Computed values

[DFT-PBE] HfZr2TiO8 [I-4], Ti_Zr[0] defect (8-fold site), 24-atom cell, from the pure elements (remark: doubtful: it includes the strain energy of another functional's geometry): formation energy = 2.1 eV